Simulation summary

r2SCAN meta-GGA gives LiTbSe2 [R-3m] a bulk modulus of 44 GPa.
vdW-DF3-opt2 gives SrMoS4 [C2/m, No. 12] a formation energy of -1.01 eV per atom.
r2SCAN meta-GGA gives Cu3PSe2S2 [Pmn21, No. 31] a volume of 18.7 Å³ per atom.
r2SCAN meta-GGA predicts that BaHf2N3 [P-3m1, No. 164] has a bulk modulus of 171 GPa.
r²SCAN+rVV10 gives the (010) surface of Na8(O2)(OH)6 [P-1] a surface energy of 0.42 J/m².
HSE06 hybrid DFT predicts that Li2Mg2Nb5Ir5Zn4Ga2 [Imm2, No. 44] has a calculated least direct gap of 1.43 eV and a calculated band gap with spin-orbit coupling of 1.11 eV.
r2SCAN meta-GGA gives Cu2WS4 [P-42m, No. 111] a formation energy of -0.55 eV per atom.
r²SCAN+rVV10 gives TiNb3S6 [P6322, No. 182] (remark: the magnetic order is undecided) a largest atomic moment of 0.76 μB, a magnetisation of 0.07 T, a size of the spin polarisation at Fermi level of 74 % and a lead of parallel spins over the best other order of 2 meV per magnetic atom.
HSE06 hybrid DFT gives PbIn15O24 [P1, No. 1] a calculated band gap of 0.94 eV.
r2SCAN meta-GGA predicts that Ga7RhTi8O28 [P1, No. 1] has a density of 4.25 g/cm³, an energy above competing phases of 132 meV/atom and a cohesive energy of 5.80 eV/atom.
r²SCAN+rVV10 predicts that 1T-SnSe2 [P-3m1] has a shear modulus of 20 GPa and a Young's modulus of 49 GPa.
HSE06 hybrid DFT predicts that SrTa2O6 [Fm-3m, No. 225] has a calculated band gap of 3.77 eV. Experiment gives SrTa2O6 (orthorhombic, Pnma) a band gap of 4.4 eV.
r2SCAN meta-GGA gives Fe3CoAs8 [P2/m, No. 10] a largest atomic moment of 0.89 μB, a magnetisation of 0.04 T, a size of the spin polarisation at Fermi level of 7 % and a lead of parallel spins over the best other order of -26 meV per magnetic atom.
r²SCAN+rVV10 gives a copper interstitial defect (Cu_i) in Rb3LiHf11Te24 [P-1, No. 2] (remark: may include the filling of a band) a binding energy of one added Cu atom of -0.02 eV.
r2SCAN meta-GGA gives Ba7Mg2Au10 [Immm, No. 71] a volume of 30.1 Å³ per atom.
r2SCAN meta-GGA gives the (001) face of Co3CuGa4 [P4/mmm, No. 123] an adsorption energy of whole H2 in r2SCAN of -0.19 eV.
DFT (PBEsol) predicts that CoNb2O3 [P4/mmm, No. 123] has a density of 7.11 g/cm³, an energy above competing phases of 265 meV/atom and a states at Fermi level of 0.49 per eV per atom.
r2SCAN meta-GGA gives the (101) face of CaBiZnO2(AsO4) [Pnma, No. 62] an ionization energy of 5.91 eV.
r2SCAN meta-GGA predicts that Sn4Nb8W5O39 [P4, No. 75] has an electronic permittivity by r2SCAN of 5.79.
DFT (PBEsol) predicts that Li3YPt2In2 [P-4m2, No. 115] has a magnetic moment of 0.00 μB per atom.
r2SCAN meta-GGA gives the (0001) surface of CuAl2Hf2N5 [R-3m] a work function of 4.72 eV.
r2SCAN meta-GGA predicts that Ba2VAs3 [Pnma, No. 62] has a formation energy of -1.04 eV per atom.
r²SCAN+rVV10 gives SrTaN2 [P21/m] a magnetic moment of 0.00 μB per atom.
r²SCAN+rVV10 predicts that InP6N11 [C2/m, No. 12] has a magnetic moment of 0.00 μB per atom.
r2SCAN meta-GGA gives B2 VRu [Pm-3m, No. 221] (treated as non-magnetic) a shear modulus of 86.2 GPa and a Young's modulus of 234 GPa.
r2SCAN meta-GGA predicts that Al3ReO6 [R-3, No. 148] has a magnetic moment of 0.00 μB per atom.
r2SCAN meta-GGA predicts that MnPdSb4 [P2/m, No. 10] has a volume of 24.1 Å³ per atom.
r2SCAN meta-GGA predicts that NiPt8 [I4/mmm, No. 139] has a density of 20.03 g/cm³, an energy above competing phases of 1 meV/atom, a cohesive energy of 5.61 eV/atom and a states at Fermi level of 1.03 per eV per atom.
r²SCAN+rVV10 gives Cs2Nb3Sb3 [P-6m2, No. 187] a density of 5.55 g/cm³, an energy above competing phases of 147 meV/atom, a cohesive energy of 4.14 eV/atom and a states at Fermi level of 0.49 per eV per atom.
r2SCAN meta-GGA predicts that CaFe4Si2 [P42/mnm, No. 136] (treated as non-magnetic) has a density of 5.85 g/cm³, a cohesive energy of 4.18 eV/atom and a states at Fermi level of 1.571 per eV per atom.
HSE06 hybrid DFT gives rock-salt BaO (remark: or more) a least vertical distance from the electrons' band to the next, near its edge, in HSE06 of 3 eV.
r2SCAN meta-GGA predicts that Li2BaMgTe3 [C2/m, No. 12] has a magnetic moment of 0.00 μB per atom.